Calculations on Pb3SnSe4 (Cmmm) with optB86b-vdW yield a formation energy of -0.6 eV/atom. With PET-OMat-S (machine-learned potential), we obtain for MnPd3PtZn3 (Pmmm) a formation energy of -0.5 eV/atom. Calculations on Ti2TaMoCo12 (Fmm2) with optPBE-vdW (remark: doubtful: it includes the strain energy of another functional's geometry) yield a formation energy of -0.1 eV/atom. Calculations on a sheet of MgGeO3 (P21/m) (1-layer) with PBEsol+D3(BJ) (remark: doubtful: it includes the strain energy of another functional's geometry) yield a formation energy of -2.1 eV/atom. Calculations on Rh3Ru5 (P2/m) with SevenNet-0 (machine-learned potential) yield a formation energy of 0.0 eV/atom. Calculations on Sr2YSbO6 (R-3) with SevenNet-l3i5+D3(BJ) (machine-learned potential) yield a formation energy of -2.8 eV/atom. With DFT (LDA), we obtain for NiSbTe (P213) (remark: doubtful: it includes the strain energy of another functional's geometry) a formation energy of -0.3 eV/atom. Calculations on Nb2Ru (P-3m1) with MS-PBEl (remark: doubtful: it includes the strain energy of another functional's geometry) yield a formation energy of -0.3 eV/atom. Calculations on Mg4PdZn2 (R-3m) with DFT-r2SCAN yield a formation energy of -0.2 eV/atom. Calculations on Mg3AlSc2Cd2 (Immm) with PET-OMAD-S (machine-learned potential) yield a formation energy of -0.2 eV/atom. Calculations on Zr2VSe6 (C2/m) with r²SCAN+D3(BJ) yield a formation energy of -1.3 eV/atom. With MS-PBEl, we obtain for chalcopyrite InGaSb2 (remark: doubtful: it includes the strain energy of another functional's geometry) a formation energy of -0.1 eV/atom. Calculations on V3Au2 (I4/mmm) with r²SCAN+SOC yield a formation energy of -0.1 eV/atom. Calculations on BaFeP (P4/nmm) with TM (remark: doubtful: it includes the strain energy of another functional's geometry) yield a formation energy of -0.8 eV/atom. Calculations on RbK5P2 (P3m1) with r²SCAN+D3(BJ)-ATM yield a formation energy of -0.4 eV/atom. With SevenNet-l3i5 (machine-learned potential), we obtain for CoPd3Ni4 (I4/mmm) a formation energy of 0.0 eV/atom. With DFT (LDA), we obtain for Ga3Al2N2SbP2 (Cm) (remark: doubtful: it includes the strain energy of another functional's geometry) a formation energy of -0.5 eV/atom. With r²SCAN+SOC, we obtain for Zr2MoB6 (P6/mmm) (remark: doubtful: it includes the strain energy of another functional's geometry) a formation energy of -0.8 eV/atom. With r²SCAN+D3(BJ), we obtain for a sheet of ScIn2Se4 (R-3m) (1-layer) a formation energy of -1.0 eV/atom. With DFT-HSE06, we obtain for NiCu2Al (I-4m2) (remark: doubtful: it includes the strain energy of another functional's geometry) a formation energy of -0.3 eV/atom. With DFT-r2SCAN, we obtain for AgHg2GaSe3S (Cm) a formation energy of -0.4 eV/atom. With rVV10, we obtain for a sheet of TaWS3Te (Cm) (1 layer) a formation energy of -0.7 eV/atom. Calculations on Ti2NiAl (I4/mmm) with DFT (LDA) (remark: doubtful: it includes the strain energy of another functional's geometry) yield a formation energy of -0.4 eV/atom. Calculations on CsBeF3 (P212121) with DFT-HSE06 (remark: doubtful: it includes the strain energy of another functional's geometry) yield a formation energy of -3.3 eV/atom. With SevenNet-0 (machine-learned potential), we obtain for CuHg2GaTe4 (I-42m) a formation energy of -0.2 eV/atom. With DFT-HSE06, we obtain for Zr2TaSi2 (P4/mbm) (remark: doubtful: it includes the strain energy of another functional's geometry) a formation energy of -0.9 eV/atom. Calculations on Hg5SeTe4 (I-4) with PET-MAD-S 1.6 (machine-learned potential) yield a formation energy of -0.2 eV/atom. Calculations on La5NO2S4 (C2/m) with DFT-PBEsol yield a formation energy of -2.6 eV/atom. Calculations on NbIr3AlSi (I4/mmm) with DFT-PBEsol yield a formation energy of -0.8 eV/atom. Calculations on NbSe2I2 (C2/m) with rev-vdW-DF2 yield a formation energy of -0.7 eV/atom. Calculations on GeSiO4 (Pmmm) with SevenNet-0 (machine-learned potential) yield a formation energy of -2.1 eV/atom. Calculations on ScFe2CP (Cmcm) with vdW-DF2 (remark: doubtful: it includes the strain energy of another functional's geometry) yield a formation energy of -0.6 eV/atom.